First-principles data

crystal & space group & method & remark & result \\
\hline
Hf2Fe2Ir2InGa & P-4m2 & PET-OMat-S (machine-learned potential) & without LO-TO splitting & highest Γ-point phonon frequency 229 cm-1 \\
tetragonal MgLi$_{2}$SiSe$_{4}$ & #121 & PBEsol & - & elastic modulus C$_{13}$ 29.35 GPa; elastic modulus C$_{33}$ 44.80 GPa; elastic modulus C$_{44}$ 15.86 GPa; ν$_{H}$ 0.335; polycrystalline P-wave velocity 4.077 km s⁻¹; isotropic aggregate V$_{S}$ 2.030 km s⁻¹ \\